First-principles data

formula; symmetry; theory; remark; top optical phonon [cm⁻¹]
trigonal MgCd3Zn2Se6; P3m1; PET-OMAD-S+D3(BJ) (machine-learned potential); without LO-TO splitting; 319
Mg4PdAg2; R-3m; PET-OMat-S (machine-learned potential); without LO-TO splitting; 250
tetragonal RuCo2CuAl4; I4/mmm; PET-OMat-S (machine-learned potential); without LO-TO splitting; 374
rhombohedral Bi2Sb2S3; R-3m; PET-OMAD-S+D3(BJ) (machine-learned potential); without LO-TO splitting; 236
Pd2AuSn; P4/mmm; HSEsol; "doubtful: it relaxed to a cell whose proportions differ from the given one's by over 8%; without LO-TO splitting"; 181
tetragonal MgAt2; I-42d; DFT-PBEsol; without LO-TO splitting; 247
YGeSi; Cmcm; MACE-MPA-0 (machine-learned potential); without LO-TO splitting; 386
cubic SrNbSe3; Pm-3m; MACE-MPA-0 (machine-learned potential); without LO-TO splitting; 215